Simulation summary

crystal & space group & system & method & remark & surface energy [J/m²] \\
\hline
titanium tin oxide (Ti6Sn2O) & Fm-3m & (111) face, film thickness 14.3 Å & BEEF-vdW & doubtful: it includes the strain energy of another functional's geometry & 1.64 \\